OFR2 predicts that Cr2InB2 (Cmmm) has an average DOS within approximately ±0.4 eV of the Fermi level of 0.741 states/eV per atom.